Calculated properties

With HSE06 ΔSCF on r²SCAN+rVV10 geometries, we obtain for an N atom (in F4H2NW; bonded to 2 H and W) of the adsorbed product of the step N-WF5* + NH3 → N-WF4(NH2)* + HF (earlier: WF6 binds at N-H and loses F as HF) on β-Si<sub>3</sub>N<sub>4</sub>(0001) termination carrying 6.0 NH<sub>2</sub> + 6.0 NH per nm² (θ = 0.67 nm⁻²) (remark: its lab check passed, but had no case like this; the product may have lower forms) a N 1s binding energy (referenced to the vacuum level of the adsorbate-free surface, calibrated to one measured line) of 402.14 eV and a nitrogen 1s core-electron binding energy shift (ΔCEBE) from the same level in the substrate of 1.70 eV.

Calculations on an N atom (in C9H24N3Zr; bonded to 2 C and Zr; N-C 1.44 to 1.45 Å, N-Zr 2.04 Å) of reacted Zr(NEtMe)4 (split into C9H24N3Zr (on O and Si) and C3H8N (on Si)) on SiO<sub>2</sub> (amorphous, dried, strained and exposed Si, free OH: 1.4/nm²) (θ = 0.69 nm⁻²) with PBEsol ΔSCF on r²SCAN+rVV10 geometries (remark: its lab check passed, but had no case like this; one small patch, and a learned potential made the glass; the surface is metastable, as it has a lower form; other products may be lower) yield a N 1s binding energy (referenced to the vacuum level of the adsorbate-free surface, calibrated to one measured line) of 403.07 eV.